Computed values

Task: estimate the RPBE//rev-vdW-DF2 result for AlH2Br* ⟶ AlH2* + Br* at the Al-terminated (110) facet of γ-phase TiAl (remark: this method puts whole depositions too far uphill; a bond is so stretched that an adsorbate may be little more than its pieces).
Answer: reaction energy relative to isolated adsorbed species, without coadsorbate interactions 0.38 eV

Q: What does RPBE//rev-vdW-DF2 give for the reaction CH3C(C)CHC(C)CH2* + O* → CH3C(C)CHC(C)CH* + OH* on Ru(0001) (remark: not checked against measurements)?
A: The reaction energy relative to isolated adsorbed species, without coadsorbate interactions is 0.97 eV.

Task: estimate the B3LYP-D4/C-PCM result for the first transition state in the aqueous cleavage of the Si-Cl bond of SiCl(OH)2-Cl by F⁻ (3 further explicit waters, etchant at 1 mol/L, associative path; at this point: Si-F forms).
Answer: d(Si–Cl) for the bond to the leaving group 2.084 angstrom, magnitude of the imaginary frequency ν‡ 194 cm⁻¹, length of the forming Si–F bond 2.362 angstrom and angle between the incoming and leaving groups at the reaction center 83 °

Task: estimate the HSE06-D3(BJ)//r²SCAN+rVV10 result for the reaction Hf(CH3)3* + Cl* + CH4(g) → Hf(CH3)4* + HCl(g) at a top Hf atom (originally bonded to 4 O and 3 Cl) on Cl-covered monoclinic HfO2(-111), 9.2 Cl atoms/nm² (1.31 nm² surface cell) (remark: not checked against measurements; includes the strain of a crowded layer; may include a rearrangement of the surface).
Answer: ligand uptake energy (negative = exothermic) 2.49 eV

Q: What does transition-state theory on RPBE//r²SCAN+rVV10 give for the reaction Si2H6(g) → Si2H5* + H* (dissociative adsorption) at the two atoms of one dimer (bare Si and bare Si) on Si(001)-(2×1):Br surface, apart from the reacting sites (2.36 nm² surface cell) (remark: r2SCAN+rVV10 missed its lab check on barriers)?
A: The log rate (base 10, s⁻¹ per free site) with the gas at 1 Torr as the initial state, at 400 °C is -2.5, the log rate (base 10, s⁻¹ per free site) with the gas at 1 Torr as the initial state, at 600 °C is -1.6, the log rate (base 10, s⁻¹ per free site) with the gas at 1 Torr as the initial state, at 800 °C is -1.0 and the log rate (base 10, s⁻¹ per free site) with the gas at 1 Torr as the initial state, at 1000 °C is -0.5.

Task: estimate the PBE0-D3(BJ)//ωB97X-D3(BJ) result for the gas-phase dissociative ionization e⁻ + ZrCl2(NEt2) → ZrCl(NEt2) + Cl⁺ + 2 e⁻ (remark: not checked against measurements; a ground state's spin is unsure).
Answer: thermodynamic energy threshold E_thr at 0 K 18.32 eV

Task: estimate the r²SCAN+rVV10 result for the reaction Mo(NtBu)2(NMe2)2 → Mo(NtBu)2(NMe2)* + NMe2* (Mo(NtBu)2(NMe2)2 = bis(tert-butylimido)bis(dimethylamido)molybdenum) at a full inhibitor layer of 3-hexyne (bound by hexyne → C6H9* + ½ H2; 3.3 per nm²) on bare Mo(110) (1.54 nm² cell) (remark: not checked against measurements; from a constrained structure, not a true saddle).
Answer: apparent barrier (transition state vs. separated reactants) 3.19 eV, activation barrier from the adsorbed state 3.99 eV and ΔETS = ETS(with inhibitor) − ETS(without inhibitor), best site on each surface 7.84 eV

Q: What does PBEsol (partly with r²SCAN force constants) + T-matrix and Boltzmann transport give for the point defect S_O in tetragonal GeO2 (uncharged defects, mean over crystal directions) (remark: the same calculation in r2SCAN missed its lab check)?
A: The 300 K lattice thermal conductivity at a defect density of 1E17 cm-3 is 44.9 W/(m K), the kL (300 K, defect conc. 1e18 cm⁻³) is 44.8 W/(m K), the κ_lat(300 K) at a defect concentration of 1×10¹⁹ cm⁻³ is 43.6 W/(m K), the κ_latt(300 K) at a defect concentration of 1×10²⁰ cm⁻³ is 36.1 W/(m K) and the lattice part of the thermal conductivity at 300 K with 1 × 10²¹ defects per cm³ is 19.4 W/(m K).

Q: What does PBEsol ΔSCF on HSE06 geometries give for an As atom (bonded to 2 Ga at 2.48 Å and 2 In at 2.63 to 2.70 Å; 3.6 Å from the defect's centre; 4.0 Å into the In0.5Ga0.5As from the interface) at O on As's site with added H (charge 0; 4.4 Å into the In0.5Ga0.5As from the interface) in a stack of Al2O3 on As-terminated In0.5Ga0.5As(001) (remark: atoms' shifts narrowly missed their lab check; one small model of the interface; the alloy is an ordered stand-in)?
A: The As 3d core-level shift relative to the mean binding energy inside defect-free In0.5Ga0.5As is 0.00 eV, the initial-state component of the As 3d binding-energy shift, referenced to the average peak position inside the pristine In0.5Ga0.5As is -0.01 eV and the contribution of final-state effects to the arsenic 3d XPS peak shift from the mean position inside the In0.5Ga0.5As without the defect is 0.01 eV.

Q: What does r²SCAN+SOC + Boltzmann transport with a constant mean free path give for Zr5Sn3Se in P6_3/mcm (at the r2SCAN equilibrium geometry) (remark: the same calculation in r2SCAN missed its lab check; the mean Hall coefficient's sign depends on the scattering that is assumed; so anisotropic that a polycrystal's value can lie far from the mean)?
A: The apparent carrier concentration from the magnitude of the mean Hall coefficient at 295 K is 2.92 ×10²² cm⁻³ and the ratio of Hall mobility to mean free path (in nm) at 295 K is 0.581 cm²/Vs.

Task: estimate the rev-vdW-DF2 result for SiH2Cl2 on the silicon-terminated PtSi(011) surface, Miller index referred to axes b < a < c.
Answer: adsorption-induced change in zero-point energy 0.01 eV, net Bader charge of the adsorbate -0.04 e, ΔΦ_ads at an area of 1.58 nm² per adsorbate -0.16 eV and highest harmonic vibrational frequency of the adsorbate 2210 cm⁻¹

Q: What does HSE06+rVV10 on r²SCAN+rVV10 geometries give for one Mo atom on a free-standing h-BN sheet, one layer thick, with a 21.8° grain boundary built from 5-7 dislocation cores with N-N bonds (adsorbed from above, 96-atom sheet supercell) (remark: the cell has a second, opposite boundary)?
A: The HOMO energy relative to the vacuum level on the atom's side is -4.64 eV and the E_LUMO − E_vac (atom side) is -1.90 eV.

Task: estimate the r²SCAN+rVV10 result for one CO2 molecule in porous organosilicate glass (SiCOH) with a CH3:Si ratio of 2:3 (Si27C18O45H54 model) (static geometry at the minimum-energy site of one simulation cell, centre 2.71 Å from the closest atom of the guest-free glass, closest contact O···H = 2.76 Å) (remark: the glass is a bond-switching model).
Answer: harmonic vibrational frequency of the guest's highest mode with the glass atoms frozen 2410 cm⁻¹, harmonic wavenumber ν̃ of the 2nd highest guest mode in a rigid glass matrix 1350 cm⁻¹, 3rd highest guest harmonic frequency in the frozen-host approximation 640 cm⁻¹, 4th highest guest harmonic frequency in the frozen-host approximation 630 cm⁻¹, 5th highest guest harmonic frequency in the frozen-host approximation 120 cm⁻¹ and 6th highest guest harmonic frequency in the frozen-host approximation 90 cm⁻¹

Task: estimate the r²SCAN+rVV10//rev-vdW-DF2 result for C2 bound to the Si-terminated (210) face of HfSi (unit cell with b < c < a) (remark: the same calculation in rev-vdW-DF2 missed its lab check).
Answer: reaction energy of formation from gaseous CH4 and gaseous H2 3.65 eV

Task: estimate the r²SCAN+rVV10 result for wurtzite AlN with Ca on 8.33% of the cation sites and Ti on 8.33% of the cation sites ((0001) film at +2% biaxial strain, one quasi-random Al40Ca4Ti4N48 cell) (remark: this method missed its lab check).
Answer: high-frequency dielectric constant perpendicular to the c axis 4.77 and extraordinary component of the high-frequency dielectric tensor, E ∥ c 5.03

Q: What does r2SCAN give for B_Si–V_C in 4H-SiC (4H polytype, charge +1, C3v symmetry, atom: the defect's B, with 3 C as neighbours)?
A: The Einstein frequency along the stiffest axis (all other atoms fixed) is 750 cm⁻¹, the middle principal Einstein frequency of the atom with the rest of the lattice held fixed is 744 cm⁻¹ and the single-atom vibrational frequency in the softest direction with all other atoms frozen is 606 cm⁻¹.

Task: estimate the r2SCAN result for an O atom (bonded to 1 In, 2 Ga and 1 Zn; 2.76 Å from the defect) at an O vacancy (charge 0; the missing O was bonded to 1 Ga and 3 Zn; nearest metals Zn at 1.5 Å, Ga at 1.6 Å, Zn at 2.2 Å, Zn at 2.6 Å and Zn at 2.8 Å) in amorphous InGaZnO_x (In/Ga/Zn molar ratio 1/1/4) (remark: not checked against measurements; a learned potential made the glass; includes a lasting rearrangement of the glass; with the core hole its sign may differ).
Answer: O 1s binding energy shift in the initial-state approximation, relative to the O mean in the pristine film 0.38 eV and initial-state chemical shift of the O 1s XPS binding energy from the same atom's defect-free value 0.11 eV

Task: estimate the HSE06-D3(BJ)//r²SCAN+rVV10 result for the reaction NH2* + H2S → SH* + NH3 (surface group's replacement) on AlN(10-10), with one NH2 on each top Al and one H on each top N (0.93 nm² cell) (remark: not checked against measurements).
Answer: activation barrier (from an intermediate) 1.10 eV, ΔE‡ relative to separated reactants 0.50 eV, backward activation energy from the adsorbed product complex 1.23 eV and overall barrier for reaction and desorption, taken as the largest uphill energy difference from any earlier to any later state 1.10 eV

Q: What does PBEsol on r²SCAN+rVV10 geometries give for SrHfO3 perovskite (film orientation: (111), biaxial strain: +2%, SG: P21/c, axes: pseudocubic, a ≤ b ≤ c) (remark: this method missed its lab check)?
A: The optical dielectric constant ε_opt (E ∥ a) is 4.45, the b-axis optical permittivity is 4.45 and the optical-frequency dielectric constant for E ∥ c is 4.43.

Q: What does HISS give for a Si vacancy near the interface of SiO2 on the (0001) and (000-1) faces of 4H-SiC (site bound to 4 C in 4H-SiC, 6.4 Å from interface 2, where its (000-1) carbon face meets SiO2) (remark: one site in one model; a metastable level in HSE06; the defect moves or rebonds away from this site; a broken-symmetry spin state; the same calculation in HSE06 missed its lab check)?
A: The thermodynamic transition level ε(+1/0) relative to the 4H-SiC valence band maximum is 2.42 eV and the thermodynamic transition level ε(0/-1) relative to the 4H-SiC valence band maximum is 2.05 eV.

Q: What does RPBE//r²SCAN+rVV10 give for the reaction SiH2(NEt2)2 → SiH(NEt2)2* + H* (SiH2(NEt2)2 = bis(diethylamino)silane) on clean (110) surface of tungsten (1.13 nm² supercell) (remark: not checked against measurements)?
A: The energy change of reaction from isolated reactants to adsorbed products is -1.67 eV.

Task: estimate the r²SCAN on r²SCAN+rVV10 geometries result for a freestanding (110)-oriented tetragonal ZrO2 (P42/nmc) thin film with a thickness of 6 cation layers (planes indexed in a 3.6 × 3.6 × 5.2 Å lattice, strained by -3% along both in-plane axes, bare surfaces) (remark: not checked against measurements).
Answer: excess energy of the equally strained parent bulk over the zero-strain bulk monoclinic polymorph (P21/c) 186.2 meV per cation

Task: estimate the RPBE//rev-vdW-DF2 result for the reaction of adsorbed N2H4 with adsorbed F to form adsorbed NH2NH and HF on the N-terminated (10-11) surface of ε-TaN (remark: a reactant or product has no intact minimum).
Answer: barrier height from the separately adsorbed reactants 1.67 eV

Q: What does r²SCAN+rVV10 give for CF3COOH adsorbate on the clean (111) surface of copper (adsorbed without dissociation, 1.14/nm²) (remark: this method missed its lab check)?
A: The E_ads (negative for stable adsorption) is -0.59 eV.